When the gas-phase ligand exchange ScCp3 + AlCl3 → ScCp2Cl + AlCpCl2 is calculated with ωB97M-V//ωB97X-D3(BJ) (remark: not checked against measurements), the ΔH<sub>rxn</sub> at 298 K is -44.9 kJ/mol, the reaction Gibbs free energy (T = 100 °C, p = 1 bar) is -63.9 kJ/mol, the reaction Gibbs free energy (T = 200 °C, p = 1 bar) is -68.5 kJ/mol, the reaction Gibbs free energy (T = 300 °C, p = 1 bar) is -72.9 kJ/mol and the reaction Gibbs free energy (T = 400 °C, p = 1 bar) is -77.2 kJ/mol.

We ran CCSD(T)//ωB97X-D3(BJ) on Ni(CO)<sub>3</sub> + H<sub>2</sub>S → NiH(SH)(CO)<sub>3</sub> (gas phase, oxidative addition) (remark: the same calculation in ωB97M-V missed its lab check on transition metals' reaction enthalpies; a large T1 diagnostic; a species has a lower, rearranged form) and found that its ΔH<sub>rxn</sub> at 298 K is 29.8 kJ/mol.

We ran PBE0-D3(BJ)//ωB97X-D3(BJ) on the gas-phase abstraction W(CH3)6 + Cl → W(CH2)(CH3)5 + HCl (remark: the same calculation in ωB97M-V missed its lab check on transition metals' reaction enthalpies; a species has a lower, rearranged form) and found that its ΔH<sub>rxn</sub> at 298 K is -31.8 kJ/mol.

We ran PW6B95-D3(BJ)//ωB97X-D3(BJ) on the reaction of gaseous BHBr<sub>2</sub> with BH<sub>3</sub> to give two molecules of BH<sub>2</sub>Br (remark: not checked against measurements) and found that its ΔH<sub>rxn</sub> at 298 K is -13.3 kJ/mol.